Computed values

[r2SCAN+D3(BJ)-ATM] ScZnSi (P-6m2, hexagonal), Ti incorporated on the Sc sublattice, 8.33% Ti doping: density of states within about 0.4 eV of the Fermi energy = 0.382 states/eV per atom
[DFT-LDA] fluorite-type nickel disilicide: density of states within about 0.4 eV of the Fermi energy = 0.288 states/eV per atom
[MS2] YLuSi2O7 (C2, monoclinic) (remark: doubtful: it includes the strain energy of another functional's geometry): excess enthalpy over a mechanical mixture of C2/m Lu2Si2O7 and C2/m Y2Si2O7 = -0.453 meV/atom
[DFT (PBE)] SiCO4 (C2221, orthorhombic), N incorporated on the O sublattice (site 1 of 2), 6.25% N doping: lattice parameter along the a axis = 6.382 Å, unit-cell edge length b = 6.373 Å, c = 6.286 Å, ⟨dNN⟩ at the dopant site = 1.419 Å, change in average atomic volume = 0.640 %
[DFT-LDA] InP, (001) film, about 14 Å thick, with Al for the outermost In (remark: doubtful): density of states within about 0.2 eV of the Fermi energy = 0.547 states/eV per atom
[PBE0@PBE] Cd2SeTe (Pmn21), (100) surface, 4.4 Å film: IP = 6.63 eV
[r2SCAN meta-GGA] AlH3 (alane) (R-3c, rhombohedral), (11-20) surface plane, thickness t = 8.8 Å: E_vac − E_CBM = 4.09 eV
[MACE-MPA-0+D3(BJ) (machine-learned potential)] ordered Mg0.75Cd0.125Zn0.125O (P4/mmm, tetragonal), neutral missing O atom (next to 2 Cd and 4 Mg), 32-atom cell, chemical potentials of the pure elements: formation energy = 4.53 eV
[PET-MAD-S 1.6 (machine-learned potential)] ordered Si2Ge0.5Sn0.5C (P3m1, trigonal): E_form = 0.37 eV per atom
[r2SCAN meta-GGA] Ti4Fe5CoGa2 (Amm2) (remark: doubtful): net magnetization = 0.62 μB per atom
[MACE-MPA-0 (machine-learned potential)] zinc-blende GaN (F-43m), In substituting for Ga, 1 in 16: substitution energy = 1.38 eV
[SevenNet-l3i5 (machine-learned potential)] BaAg2SnSe4 (I222, orthorhombic), neutral missing Ba atom, 32-atom cell, chemical potentials of the pure elements: formation energy = 4.96 eV
[MACE-MPA-0 (machine-learned potential)] CdNi2O4 (Fd-3m, cubic): elastic stiffness coefficient c11 = 174.2 GPa, elastic stiffness coefficient c12 = 174.1 GPa, elastic stiffness coefficient c44 = 82.64 GPa, highest Γ-point phonon frequency of the simulation cell = 582.9 cm-1
[PET-OMAD-S (machine-learned potential)] YSc2AlN4 (C2/m, monoclinic), (010) surface plane, thickness t = 4.8 Å: surface formation energy = 2.54 J/m^2
[r2SCAN meta-GGA] Sn2GeSiO8 (C2): volume = 16.0 Å^3/atom
[r2SCAN+D4] β-strontium disilicide (I41/amd, tetragonal), (110) surface plane, thickness t = 4.7 Å (remark: doubtful: it includes the strain energy of another functional's geometry): surface formation energy = 0.74 J/m^2